Computed values

formula, space group, system, theory, remark, result
Ba₂CuO₃, Immm, (001) in-plane biaxial strain of +3.6%, LDA, -, reflectance R at λ = 589 nm 14.14 %; refractive index at a wavelength of 589 nm 2.118; k (589 nm) 0.382; refractive index at a wavelength of 193 nm 2.161; k (193 nm) 0.824
Mg₂Sc₂O₅, P6₃/mmc, "ε_[11̄00] = -1.5%, uniaxial", r²SCAN, -, elastic strain energy 1.389 meV per atom; uniaxial stress (tension positive) -2.229 GPa
SiSn, F-43m, -, GGA-PBEsol, -, E_form 0.14 eV atom⁻¹
TiIr₂, Pnma, -, optB88-vdW, -, volume 14.8 Å^3/atom
CuAlSiTe₄, I4̄, "under biaxial strain of -3% in the (001) plane, other dimensions fixed", r²SCAN, -, elastic strain energy 13.70 meV per atom; avg. in-plane stress (+ = tension) -2.586 GPa
UNi₂In, Fm3̄m, (001) in-plane biaxial strain of +3.6%, r²SCAN, without LO-TO splitting, highest-frequency Γ mode without LO–TO splitting 168 cm⁻¹
Ca₄Ag₃Ge, R3̄m, under 4.5 GPa pressure, GGA-PBEsol, -, volume 21.8 Å^3/atom
Hf₅ZrZn₂O₂, Amm2, under 4 GPa pressure, rev-vdW-DF2, -, N(E) within ~0.2 eV of EF 0.636 states/eV per atom
chalcopyrite ZnSnP2, I-42d, -2% biaxial strain in the (001) plane, PBEsol+D3(BJ), -, volume 21.2 Å^3/atom
TiTaNbN₃, P3m1, under 3 GPa pressure, GGA-PBEsol, -, N(E) within ~0.2 eV of EF 0.427 states/eV per atom
La₅AgSe₈, I4̄, -, mBJ, -, theoretical bandgap energy 1.70 eV
AuSnBi, I4mm, -, rVV10, -, volume 26.6 Å^3/atom
CaMg₂S₃, C2/m, -, LDA, doubtful, CBM effective mass 0.45 m₀
Zn₅HgSSe₅, R3, -, r²SCAN, -, E_form -0.74 eV atom⁻¹
Cs5AuO2Te, P4/mmm, "+1.5% uniaxial strain along [001], other dimensions held", GGA-PBEsol, doubtful, hole effective mass (harmonic mean over directions) 1.717 m₀
C₈H₁₈N₂O₄, C2/m, under 2 GPa pressure, r2SCAN+D3(BJ), doubtful, CBM effective mass 1.83 m₀